GaInCu$_{2}$O$_{4}$ (P2/m, monoclinic) was studied in r2SCAN+D4, where its calculated band gap equals 0.91 eV.
Within PBE+U, Mn2CoB2O6 (Pnnm) is found to have a volume of 10.5 Å³/atom.